First-principles data

compound & case & method & remark & tilt of the tails from the surface normal [degrees] \\
\hline
clean tungsten (110) surface & ordered monolayer of the carboxylic acid C11H5F17O2 (R-COOH → RCOO* + ½ H2, R = 1H,1H,2H,2H-perfluorodecyl), 3.54 molecules/nm², 1 per cell & rev-vdW-DF2 & this kind of calculation missed its lab check; such tilts were far too large; a carboxylate has bent over, and binds through its carbon too & 16 \\
Al2O3(0001) (α phase, clean surface) & ordered monolayer of the carboxylic acid C13H26O2 (R-COOH → RCOO* + H*, R = dodecyl, H* on a surface anion), 2.56 molecules/nm², 1 per cell & rev-vdW-DF2 & this kind of calculation missed its lab check; such tilts were far too large & 61 \\